Calculated properties

Crystal  System  Theory  Shortest Hf–O bond length, q = +1 [Å]  Distance of the Hf atom from the lattice site, charge +1 [Å]
C-type La2O3  substitutional hafnium impurity at the lanthanum site, on the 8a site with 6 O neighbours at a mean 2.45 Å  r2SCAN  2.14  0.00